* monoclinic Pd2Au3In2 (C2/m, No. 12): r²SCAN incompressibility 130 GPa
* CaHf2Zn9 (R-3m): r²SCAN incompressibility 97 GPa
* MgSc2MoO6 (P1): r²SCAN+U incompressibility 175 GPa
* cubic ScRuAgIn (F-43m, No. 216): r²SCAN incompressibility 130 GPa